First-principles data

At the r²SCAN shifted to the HSE06 gap level, RbCuZrS3 [Cmcm] shows a RI at 589 nm (along a) of 2.95, a real part of the refractive index for E ∥ b at 589 nm of 2.62 and a refractive index along the c axis at 589 nm of 3.25. At the r²SCAN+rVV10 shifted to the HSE06 gap level, triclinic C17H12O4 [P-1] shows an index of refraction at 589 nm along a principal axis tilted 37° from a of 1.58, a n(589 nm) at 33° from the b axis of 1.99 and a n at 589 nm along the indicatrix axis 57° from the crystallographic c axis of 2.17.